Computed values

Formula	Symmetry	Method	Electronic dielectric permittivity εel (r2SCAN meta-GGA)
B5H21Mg3	Cc	r²SCAN	2.26